First-principles data

## rutile F2Mg (P42/mnm), interstitial Ru (Ru_i)
r2SCAN with HSE06 band edges results
remark: a lower state may be missing; less sure for a partly filled d or f shell; the host's gap may be too narrow
transition level above valence band (+1/0): 6.74 eV
transition level below conduction band (+1/0): 2.73 eV
transition level above valence band (0/-1): 8.28 eV
transition level below conduction band (0/-1): 1.19 eV
transition level above valence band (-1/-2): 8.85 eV
transition level below conduction band (-1/-2): 0.62 eV

## cubic La2O3 (Ia-3), Sn at the La position (Sn_La), on the 8a site with 6 O neighbours at a mean 2.45 Å
G0W0 from r2SCAN + r2SCAN relaxation energies results
remark: r2SCAN misplaces the host's 4f levels; the host's gap may be too narrow; not converged with the cell's size; not checked against measurements
transition level above valence band (+1/-1): 3.47 eV
transition level above valence band (-1/-3): 4.87 eV

## quartz (O2Si) (P3221), oxygen divacancy (Va_O–Va_O), net spin 1 μB at charge +3 and 0 μB at charge +2, in a metastable form at charge +2
HISS results
remark: one charge is never the lowest (negative U); an unsure charge correction; this method missed its lab check
transition level above valence band (+3/+2): 2.70 eV
transition level below conduction band (+3/+2): 6.27 eV

## bixbyite In2O3, Se at the O position (Se_O), net spin 1 μB at charge +3 and 0 μB at charge +2, in a metastable form at charge +2
DD-r2SCAN results
remark: it has rearranged away from the named sites; one charge is never the lowest (negative U)
transition level above valence band (+3/+2): 1.56 eV
transition level below conduction band (+3/+2): 1.96 eV

## H_int inside the layer in free-standing GaS monolayer
dielectric-dependent range-separated hybrid r2SCAN results
remark: such values missed their lab check
transition level above valence band (+1/-1): 2.42 eV
transition level below conduction band (+1/-1): 1.87 eV
transition level relative to the vacuum level (+1/-1): -4.91 eV

## sphalerite SeZn, Pb at the Zn position (Pb_Zn)
HSE results
remark: spin-orbit coupling matters here, and is left out; the host's gap may be too narrow
transition level above valence band (+2/+1): 0.47 eV
transition level below conduction band (+2/+1): 1.95 eV
transition level above valence band (+1/0): 0.98 eV
transition level below conduction band (+1/0): 1.44 eV

## cubic O3Sc2, Ta at the Sc position (Ta_Sc), on the 24d site with 6 O neighbours at a mean 2.12 Å
G0W0 from r2SCAN + r2SCAN relaxation energies results
remark: spin-orbit coupling matters here, and is left out; less sure for a partly filled d or f shell; a charge may not be stable; the host's gap may be too narrow; not converged with the cell's size; not checked against measurements
transition level above valence band (+2/+1): 5.07 eV
transition level above valence band (+1/0): 4.92 eV

## 2H-MoS2, F at the S position (F_S), net spin 0 μB at charge +1 and 1 μB at charge 0
r²SCAN results
remark: this method missed its lab check
transition level above valence band (+1/0): 0.44 eV
transition level below conduction band (+1/0): 0.55 eV

## CN4Si2 (Aea2), interstitial Pt (Pt_i)
HSE results
remark: a lower state may be missing; spin-orbit coupling matters here, and is left out; less sure for a partly filled d or f shell; a charge may not be stable; the carriers may be the host's own; the host's gap may be too narrow; this method missed its lab check
transition level above valence band (-2/-4): 5.64 eV
transition level below conduction band (-2/-4): 0.14 eV

## 4H-CSi (P63mc), complex of S at the C position and a vacant Si site (S_C–Va_Si), on the hexagonal site of C and the quasi-cubic site of Si, net spin 1 μB at charge -1 and 0 μB at charge -2
HSE results
transition level above valence band (-1/-2): 2.23 eV
transition level below conduction band (-1/-2): 0.91 eV

## wurtzite AlN (P63mc), Li on Al's site next to Si on Al's site, in its lowest form at each charge
HSE results
remark: the spin is unsure; not checked against measurements
transition level above valence band (+1/0): 0.65 eV
pressure coefficient of the transition level's height above the valence band (+1/0): -9 meV/GPa
pressure coefficient of the transition level's depth below the conduction band (+1/0): 52 meV/GPa

## Al4AsSb3 (P-43m), K at the Al position (K_Al), an ordered alloy
DD-RSH-CAM results
remark: spin-orbit coupling matters here, and is left out
transition level above valence band (-1/-2): 0.84 eV
transition level below conduction band (-1/-2): 0.64 eV

## β-Si3N4 (P63/m), Al on Si's site next to C on Si's site, in its lowest form at each charge
r²SCAN results
remark: the pair may not be bound; its two charges lie on unlike sites or axes; not checked against measurements
transition level above valence band (-1/-2): 3.84 eV
pressure coefficient of the transition level's height above the valence band (-1/-2): 48 meV/GPa
pressure coefficient of the transition level's depth below the conduction band (-1/-2): -33 meV/GPa

## HfO4Zr (Pc), Au at the Hf position (Au_Hf), net spin 0 μB at charge -1 and 1 μB at charge -2
r²SCAN results
remark: this method missed its lab check
transition level above valence band (-1/-2): 2.31 eV
transition level below conduction band (-1/-2): 2.16 eV

## Al3InP4 (P-43m), Ti at the Al position (Ti_Al), an ordered alloy
r2SCAN with HSE06 band edges results
remark: less sure for a partly filled d or f shell; the host's gap may be too narrow; this method missed its lab check
transition level above valence band (+1/0): 1.15 eV
transition level below conduction band (+1/0): 1.25 eV
transition level above valence band (0/-1): 2.07 eV
transition level below conduction band (0/-1): 0.33 eV

## rhombohedral Bi2Te3 (R-3m), Si on Bi's site
r2SCAN+rVV10 with HSE06 band edges results
remark: spin-orbit coupling matters here, and is left out; this method missed its lab check
transition level above valence band (+1/-1): 0.33 eV
transition level below conduction band (+1/-1): 0.52 eV

## rutile O2Ti, Au at the Ti position (Au_Ti), net spin 1 μB at charge -2 and 0 μB at charge -3, in a metastable form at charge -2
HSE results
remark: depends on the cell's size; a lower state was found
transition level above valence band (-2/-3): 2.52 eV
transition level below conduction band (-2/-3): 0.90 eV

## ZB InP, Rh at the In position (Rh_In), net spin 0 μB at charge +2 and 1 μB at charge +1
DD-r2SCAN results
transition level above valence band (+2/+1): 0.19 eV
transition level below conduction band (+2/+1): 1.29 eV

## diamond-cubic Ge, Bi–vacancy pair (E center) (Bi_Ge–Va_Ge), in its lowest form at each charge
DD-r2SCAN results
remark: the spin is unsure
transition level above valence band (-1/-2): 0.39 eV
pressure coefficient of the transition level's height above the valence band (-1/-2): 4 meV/GPa
pressure coefficient of the transition level's depth below the conduction band (-1/-2): 44 meV/GPa

## diamond cubic Si, complex of a C substitutional and a Te substitutional (C_Si–Te_Si), net spin 1 μB at charge +1 and 0 μB at charge 0
DD-r2SCAN results
transition level above valence band (+1/0): 0.53 eV
transition level below conduction band (+1/0): 0.62 eV

## wurtzite ZnO (P63mc), Ru on Zn's site
HSE results
remark: less sure for a partly filled d or f shell; a charge may not be stable; the host's gap may be too narrow
transition level above valence band (+3/+2): 0.15 eV
transition level below conduction band (+3/+2): 2.39 eV

## cubic AsB, complex of Si at the B position and Si at the B position (Si_B–Si_B), in its lowest form at each charge
HSE results
remark: the pair may not be bound; not checked against measurements
transition level above valence band (+2/+1): 1.43 eV
pressure coefficient of the transition level's height above the valence band (+2/+1): -9 meV/GPa
pressure coefficient of the transition level's depth below the conduction band (+2/+1): 2 meV/GPa

## baddeleyite-type HfO2, complex of Al at the Hf position and a vacant O site (Al_Hf–Va_O), on the O site with 4 Hf neighbours at a mean 2.20 Å, net spin 1 μB at charge 0 and 0 μB at charge -1, in a metastable form at charge 0
r²SCAN results
remark: this method missed its lab check
transition level above valence band (0/-1): 3.40 eV
transition level below conduction band (0/-1): 1.19 eV

## rhombohedral perovskite AlLaO3, Mo at the Al position (Mo_Al)
r2SCAN with HSE06 band edges results
remark: less sure for a partly filled d or f shell; r2SCAN misplaces the host's 4f levels; the host's gap may be too narrow
transition level above valence band (+3/+2): 2.35 eV
transition level below conduction band (+3/+2): 2.97 eV
transition level above valence band (+2/+1): 2.85 eV
transition level below conduction band (+2/+1): 2.47 eV
transition level above valence band (+1/0): 3.39 eV
transition level below conduction band (+1/0): 1.93 eV